First-principles data

crystal  symmetry  system  method  magnetic moment [μB per atom]
MnO6V2  C2/m  fixed CoV2O6 cell  PBEsol  0.56
Cu2FeS4Sn  Fmm2  +1.5% uniaxial deformation along [100]  r2SCAN  0.00
F4FeRb  P4/mmm  -  SCAN  0.00
FeMnNi6  P4/mmm  +2.4% equibiaxial strain in (110), other strain components zero  PBEsol  1.26
MnO2Rb2  Pbcn  -  PBE+U  0.00
MoSTe3V  P3m1  -  PBE+D3(BJ)  0.13
C3GdMo  Pmmn  -  PBE+U  0.00
Fe2MnPt  Pmm2  -  LDA  2.24